Simulation summary

## Cs3Cu3Nb2Te8 (No. 15)
r2SCAN+rVV10 results
density: 5.42 g/cc
formation energy ΔE_cp relative to the most competing phases: 3 meV per atom
energy of cohesion: 3.72 eV per atom